A Ru atom (bonded to 7 C, and to N and Si of the surface) of intact adsorbed RuCp2 on bare β-Si3N4(0001) (coverage 0.67 per nm²) was studied in r2SCAN ΔSCF on r2SCAN+rVV10 geometries (remark: not checked against measurements; the surface is metastable, as it has a lower form; partly dissociated, with a bond stretched by over 18%; less sure, as electrons probably drifted into a level that the hole pulls down; less sure for a transition metal in a compound), where its core-level Ru 3d5/2 binding-energy shift (relative to Ru bonded to 10 C in gaseous RuCp2) equals 0.85 eV and its final-state (screening) part of the Ru 3d5/2 shift (relative to Ru bonded to 10 C in gaseous RuCp2) equals -1.60 eV.